Task: estimate the DFT-PBEsol result for Cu₂FeSnS₄ (Fmm2).
Answer: highest spin moment of any atom 2.830 μB

Task: estimate the revPBE+D3(BJ) result for a neutral Bi-on-Li antisite defect (site 4 of 4) in Li₄Ag₂InBi (R3m) (32-atom supercell, elemental reference states) (remark: doubtful: it includes the strain energy of another functional's geometry).
Answer: formation enthalpy 1.05 eV

Task: estimate the DFT-PBEsol result for WSiC₂ (Pmn2₁).
Answer: electronic density of states near the Fermi level (within about 0.2 eV) 0.469 states/eV per atom

Task: estimate the DFT-PBEsol result for the (1 1 0) face of CaLaCd₂ (Fm3̄m) (8.1-Å-thick slab).
Answer: γ_surf 0.84 J/m²

Q: What does PBE0@PBE give for a (112̄0) surface slab of GaAlAs₂ (~10 Å slab cut parallel to the {110} planes of the cubic parent structure)?
A: The electron affinity is 3.79 eV.

Task: estimate the GLLB-SC result for a (11-20) film of BAlN2 (about 9 Å thick (on the ordered crystal's own axes), with Sb for the outermost Al).
Answer: calculated energy gap 5.36 eV

Task: estimate the r2SCAN+D3(BJ) result for Br substituting for Te in Hf2SSe2Te (P3m1) (25% Br).
Answer: unit cell dimension a 3.747 Å, lattice parameter c 12.57 Å, ⟨d⟩ from the doped site to its 3 NNs 2.769 Å and volumetric strain based on volume per atom -1.241 %

Task: estimate the PBE0@PBE result for a neutral Si-on-Ge antisite defect in GeSi₃O₈ (P2/m) (48-atom supercell).
Answer: calculated width of the largest electronic gap close to EF 6.767 eV and calculated E_LUMO − E_HOMO 6.767 eV